Calculations on ordered PbGe$_{0.25}$Sn$_{0.75}$ (Amm2) (-1.6% biaxial strain in the (010) plane) with r²SCAN+SOC yield a N(E) within ~0.2 eV of E$_{F}$ of 0.117 states/eV per atom, a strain energy of 3.960 meV atom⁻¹ and an average in-plane stress (σ$_{xx}$ + σ$_{yy}$)/2 (tensile > 0) of -1.094 GPa.

Calculations on ordered Sn$_{0.25}$Si$_{0.25}$Ge$_{0.5}$ (P3m1) (at 6 GPa) with PBEsol yield a N(E) within ~0.2 eV of E$_{F}$ of 0.127 states/eV per atom.